Computed values

Q: What does r2SCAN meta-GGA give for Sr$_{4}$Zr$_{4}$O$_{11}$ (P1, triclinic)?
A: The energy of formation is -3.4 eV per atom.

Q: What does r2SCAN meta-GGA give for LiBiF$_{4}$ (I4$_{1}$/a, tetragonal)?
A: The energy of formation is -2.8 eV per atom.

Task: estimate the r2SCAN+U result for K3Mn2F7 (I4/mmm).
Answer: energy of formation -3.0 eV per atom

Task: estimate the r2SCAN meta-GGA result for AsP$_{2}$O$_{7}$ (P1, triclinic).
Answer: energy of formation -1.9 eV per atom